Compound  Case  Theory  Remark  Initial-state Ga 1s core-level binding energy shift relative to the Ga average in the defect-free film [eV]  Change in the atom's initial-state Ga 1s binding energy on introducing the defect [eV]
a-InGaZnO4 (low density, 4.75 g/cc)  Ga atom (bonded to 4 O; 3.29 Å from the defect) at an O vacancy holding two H (charge +2; as one H on metal and a hydroxyl; the missing O was bonded to 2 In and 1 Ga; nearest metals Ga at 1.7 Å, In at 2.0 Å, In at 2.4 Å, Ga at 3.3 Å and Zn at 3.8 Å)  r²SCAN  not checked against measurements; a learned potential made the glass; without the cell's charged background, about 0.2 eV higher per unit of positive charge; with the core hole its sign may differ  0.45  -0.01
amorphous Ga-Zn oxide (Ga:Zn = 1:2)  Ga atom (bonded to 4 O; 2.47 Å from the defect) at interstitial H (charge -1; as a hydroxyl; nearest metals Zn at 2.4 Å, Ga at 2.5 Å, Zn at 2.5 Å, Zn at 2.5 Å and Ga at 3.0 Å)  r²SCAN  not checked against measurements; a learned potential made the glass; metals trap two of the electrons, and in HSE06 such forms are almost never as stable as charge +1; without the cell's charged background, about 0.2 eV higher per unit of positive charge; with the core hole its sign may differ  -0.05  0.11
a-InGaO (In:Ga = 1:5)  Ga atom (bonded to 5 O; 3.23 Å from the defect) at interstitial H (charge -1; as H on metal; nearest metals Ga at 1.7 Å, In at 2.0 Å, Ga at 3.1 Å, Ga at 3.2 Å and Ga at 3.2 Å)  r²SCAN  not checked against measurements; a learned potential made the glass; usually not the lowest form at this charge; includes a lasting rearrangement of the glass; without the cell's charged background, about 0.2 eV higher per unit of positive charge; with the core hole its sign may differ  -0.04  0.04
amorphous Ga2O3  Ga atom (bonded to 4 O; to 5 O without the defect; 2.47 Å from the defect) at interstitial H (charge +1; as a hydroxyl; nearest metals Ga at 2.4 Å, Ga at 2.5 Å, Ga at 2.5 Å, Ga at 2.7 Å and Ga at 2.8 Å)  r²SCAN  not checked against measurements; a learned potential made the glass; without the cell's charged background, about 0.2 eV higher per unit of positive charge; with the core hole its sign may differ  0.63  0.21
amorphous In-Ga-Zn oxide (In:Ga:Zn = 2:1:1)  Ga atom (bonded to 4 O; 3.77 Å from the defect) at interstitial H (charge -1; as H on metal; nearest metals Ga at 1.5 Å, In at 2.3 Å, In at 2.9 Å, In at 3.1 Å and In at 3.3 Å)  r²SCAN  not checked against measurements; a learned potential made the glass; usually not the lowest form at this charge; includes a lasting rearrangement of the glass; without the cell's charged background, about 0.2 eV higher per unit of positive charge; with the core hole its sign may differ  0.00  0.12
amorphous Ga-Zn oxide (Ga:Zn = 1:1)  Ga atom (bonded to 5 O; 2.40 Å from the defect) at interstitial H (charge -1; as a hydroxyl; nearest metals Ga at 2.4 Å, Ga at 2.5 Å, Zn at 2.5 Å, Ga at 2.7 Å and Ga at 2.9 Å)  r²SCAN  not checked against measurements; a learned potential made the glass; metals trap two of the electrons, and in HSE06 such forms are almost never as stable as charge +1; includes a lasting rearrangement of the glass; without the cell's charged background, about 0.2 eV higher per unit of positive charge; with the core hole its sign may differ  -0.01  0.23
amorphous oxide with a metal composition of In:Ga:Zn = 4:2:3  Ga atom (bonded to 4 O; 3.18 Å from the defect) at an O vacancy holding two H (charge 0; as two H on metals; the missing O was bonded to 3 In and 1 Zn; nearest metals Zn at 2.1 Å, In at 2.2 Å, In at 2.3 Å, In at 2.5 Å and Zn at 3.1 Å)  r²SCAN  not checked against measurements; a learned potential made the glass; with the core hole its sign may differ  0.23  -0.03
amorphous oxide with a metal composition of In:Ga:Zn = 1:2:1  Ga atom (bonded to 4 O; to 5 O without the defect; 2.16 Å from the defect) at an O vacancy (charge +2; the missing O was bonded to 1 In and 2 Ga; nearest metals In at 1.8 Å, Ga at 1.9 Å, Ga at 2.2 Å, Ga at 3.5 Å and Zn at 3.7 Å)  r²SCAN  not checked against measurements; a learned potential made the glass; includes a lasting rearrangement of the glass; without the cell's charged background, about 0.2 eV higher per unit of positive charge; with the core hole its sign may differ  -0.11  -0.05
amorphous oxide with a metal composition of In:Ga:Zn = 1:4:1  Ga atom (bonded to 5 O; 3.36 Å from the defect) at interstitial H (charge -1; as H on metal; nearest metals Ga at 1.5 Å, Zn at 1.7 Å, Ga at 2.9 Å, Ga at 3.3 Å and Ga at 3.4 Å)  r²SCAN  not checked against measurements; a learned potential made the glass; usually not the lowest form at this charge; without the cell's charged background, about 0.2 eV higher per unit of positive charge; with the core hole its sign may differ  -0.41  0.07
amorphous In-Ga-Zn oxide (In:Ga:Zn = 1:3:2)  Ga atom (bonded to 4 O; 2.62 Å from the defect) at interstitial H (charge -1; as H on metal; nearest metals Ga at 1.6 Å, Zn at 2.0 Å, Ga at 2.6 Å, Ga at 2.9 Å and Ga at 3.0 Å)  r²SCAN  not checked against measurements; a learned potential made the glass; usually not the lowest form at this charge; without the cell's charged background, about 0.2 eV higher per unit of positive charge; with the core hole its sign may differ  -0.04  0.09
amorphous oxide with a metal composition of In:Ga:Zn = 3:1:1  Ga atom (bonded to 5 O; 3.91 Å from the defect) at an O vacancy holding one H (charge +1; as H on metal; the missing O was bonded to 2 In and 1 Zn; nearest metals In at 1.8 Å, Zn at 1.9 Å, In at 2.1 Å, In at 3.3 Å and Zn at 3.4 Å)  r²SCAN  not checked against measurements; a learned potential made the glass; includes a lasting rearrangement of the glass; without the cell's charged background, about 0.2 eV higher per unit of positive charge; with the core hole its sign may differ  -0.06  -0.07
a-InGaO (In:Ga = 2:1)  Ga atom (neighbours O at 1.77, 1.83, 1.87 and 1.91 Å; nearest metal In at 2.65 Å; 2.71 Å from the defect) at an O vacancy (charge +2; the missing O was bonded to 2 In and 2 Ga; nearest metals Ga at 2.2 Å, In at 2.6 Å, In at 2.7 Å, Ga at 2.7 Å and Ga at 3.4 Å)  r²SCAN  not checked against measurements; a learned potential made the glass; without the cell's charged background, about 0.2 eV higher per unit of positive charge; with the core hole its sign may differ  0.25  0.59
amorphous In-Ga oxide (In:Ga = 1:1)  Ga atom (with a share of the trapped electrons; neighbours O at 1.86, 1.90 and 1.99 Å; nearest metal In at 2.55 Å; 1.61 Å from the defect) at an O vacancy (charge 0; the missing O was bonded to 1 In and 2 Ga; nearest metals Ga at 1.6 Å, In at 2.2 Å, Ga at 3.1 Å, Ga at 3.7 Å and In at 3.8 Å)  r²SCAN  not checked against measurements; a learned potential made the glass; with the core hole its sign may differ  0.14  0.23
a-GaZnO (Ga:Zn = 2:1)  Ga atom (bonded to 4 O; 3.19 Å from the defect) at an O vacancy holding one H (charge +1; as H on metal; the missing O was bonded to 2 Ga and 1 Zn; nearest metals Ga at 1.8 Å, Zn at 2.0 Å, Ga at 2.5 Å, Zn at 3.1 Å and Ga at 3.3 Å)  r²SCAN  not checked against measurements; a learned potential made the glass; without the cell's charged background, about 0.2 eV higher per unit of positive charge; with the core hole its sign may differ  -0.24  -0.04
amorphous oxide with a metal composition of In:Ga:Zn = 2:1:3  Ga atom (bonded to 4 O; to 5 O without the defect; 3.24 Å from the defect) at an O vacancy (charge +2; the missing O was bonded to 1 In, 1 Ga and 2 Zn; nearest metals Zn at 1.8 Å, In at 2.1 Å, Zn at 2.5 Å, Ga at 2.7 Å and Zn at 3.1 Å)  r²SCAN  not checked against measurements; a learned potential made the glass; includes a lasting rearrangement of the glass; without the cell's charged background, about 0.2 eV higher per unit of positive charge; with the core hole its sign may differ  0.26  0.22
a-InGaO (In:Ga = 1:2)  Ga atom (bonded to 4 O; to 5 O without the defect; 2.82 Å from the defect) at interstitial H (charge -1; as H on metal; nearest metals Ga at 1.5 Å, Ga at 2.2 Å, Ga at 2.8 Å, Ga at 3.1 Å and Ga at 3.7 Å)  r²SCAN  not checked against measurements; a learned potential made the glass; usually not the lowest form at this charge; includes a lasting rearrangement of the glass; without the cell's charged background, about 0.2 eV higher per unit of positive charge; with the core hole its sign may differ  0.22  0.03